Simulation summary

formula & system & method & remark & result \\
\hline
near-interface V_C at the polar faces of 4H-SiC under nitrided SiO$_{2}$ & 5.8 Å into the 4H-SiC from interface 2, the C face, (000-1), of 4H-SiC against nitrided SiO2, at a site bonded to 4 Si & DFT (r2SCAN) & one site in one model; a metastable level in HSE06; the same calculation in HSE06 missed its lab check & transition level above valence band of 4H-SiC (0/-1) 2.32 eV; transition level above valence band of 4H-SiC (-1/-2) 2.36 eV \\
V_O centre in the near-interface region of the Al$_{2}$O$_{3}$/4H-SiC(0001) system & depth 0.8 Å from interface 1 into amorphous Al$_{2}$O$_{3}$, 4H-SiC Si face (0001) & TASK & one site in one model; a metastable level in HSE06; a lower structure may be missing; the same calculation in HSE06 missed its lab check & transition level above valence band of 4H-SiC (+2/+1) 0.69 eV \\